compound, space group, case, functional, work function Φ [eV]
Pb₃Y (111), #221, 17.0 Å film, DFT (PBE), 3.73
NiZrSi₂ (100), #31, 7.7 Å film, DFT (PBE), 3.82
ordered In₀.₅Ga₀.₅Bi, -, "(001) thin film, about 15 Å thick", DFT (PBE), 4.39
NiAs-type chromium monoantimonide (112̄0), #194, 8.0 Å film, DFT (r2SCAN), 4.82